First-principles data

## BiSbTeSe2 (P2_1/m)
r²SCAN+rVV10 results
min ω_opt(Γ): 39 cm⁻¹
frequency of the highest optical mode at the Γ point (LO–TO splitting included): 192 cm⁻¹
mean infrared-active phonon frequency: 67 cm⁻¹

## K3NbWO7 (Cmc2_1)
HSE results
calculated direct band gap: 3.19 eV

## NbS2Cl2 (Cm)
r²SCAN+rVV10, averaged at 300 K results
mean hole effective mass m_h*: 5.73 m_0

## NaAg3Br4 (Pm-3m)
r²SCAN+rVV10 results
hole effective mass in the heaviest direction: 0.77 m_0
vertical energy spacing from the valence band edge to the next band below: 0.00 eV
minimum CB to CB+1 separation ΔE_min around the CBM: 0.74 eV
smallest energy separation to the next band among states near the valence band maximum: 0.00 eV
largest effective mass of either carrier type along any direction: 0.77 m_0
larger of the electron and hole density-of-states effective masses: 2.56 m_0

## SiB3N3H4 (P2_1/c)
the Bethe-Salpeter equation (on r²SCAN's bands) results
exciton singlet–triplet splitting: 109.3 meV
lowest singlet exciton binding energy from the Bethe–Salpeter equation: 0.798 eV
splitting between the lowest singlet and the lowest bright exciton: 39 meV
energy spacing from the lowest singlet exciton (S_1) to the first nondark one: 39 meV

## BiNbO2Cl4 (Pm)
r²SCAN+rVV10 results
vertical energy spacing from the valence band edge to the next band below: 1.11 eV
smallest energy separation to the next band among states near the valence band maximum: 0.99 eV

## PbGe5Te6 (P3m1)
r²SCAN+rVV10 results
exfoliation energy per unit area: 50.7 meV/Å^2

## (210) Nb12AlSiSb2 surface (Fm-3)
GGA-PBEsol results
surface energy σ: 2.19 J/m^2

## selenium(IV) oxide (Ama2)
HSE results
calculated energy gap: 4.99 eV

## Ir2S3 (Pbcn)
r²SCAN results
coherence fraction κ_C/(κ_P + κ_C) at 300 K from r2SCAN BTE calculations: 0.0 %
lattice thermal conductivity anisotropy ratio κ_max/κ_min at 300 K (BTE, r2SCAN): 1.40
worst-direction phonon thermal conductivity k_ph at 300 K (Boltzmann transport, r2SCAN): 22.38 W m⁻¹ K⁻¹
mean fractional phonon linewidth at T = 300 K from r²SCAN Boltzmann transport calculations: 0.3 %
largest principal value of the r2SCAN BTE lattice thermal conductivity tensor at 300 K: 31.22 W m⁻¹ K⁻¹
phonon mean free path at which the normalized cumulative κ_L reaches 0.5 (BTE with r2SCAN, T = 300 K): 128.6 nm

## Ba2ZrTiO6 (Fm-3m)
r²SCAN results
magnetization M: 0.00 μB per atom

## SrPbS2 (P4/mmm)
HSE results
calculated direct band gap: 1.29 eV